Computed values

| crystal | space group | system | method | remark | result |
|---|---|---|---|---|---|
| Ag2B | #71 | - | r2SCAN meta-GGA | - | theoretical band gap 0.00 eV |
| Zr3PtRh2Zn3 | #189 | at the lattice parameters of Zr3PtNi2Zn3 | DFT (PBEsol) | - | DOS within ~0.2 eV of EF 0.653 states/eV per atom |
| AgCu2Sn2 | P-6m2 | - | PET-MAD-S 1.6 (machine-learned potential) | - | lowest optical-branch frequency at the BZ center (negative for an imaginary mode) -48.92 1/cm |
| Ba2ScAuO6 | #225 | - | HSE06 hybrid DFT | without LO-TO splitting | top zone-centre optical mode 736 1/cm |
| SrB2S4 | Cccm | - | revPBE0 | - | theoretical direct band gap 4.386 eV |
| Rh2CuGe | #225 | - | DFT (PBEsol) | - | c44 98.26 GPa; Poisson's ratio νH in the Hill approximation 0.345; vL (polycrystal) 5.548 km/s; aggregate shear-wave velocity VS 2.700 km/s; θD from the mean sound velocity 384.9 K |
| HgCd3S2Se2 | R3m | - | DFT (PBEsol) | without LO-TO splitting | top zone-centre optical mode 279 1/cm |
| AuCrO2 | #166 | - | SevenNet-0 (machine-learned potential) | not the ground state | volume per atom 12.7 A^3/atom |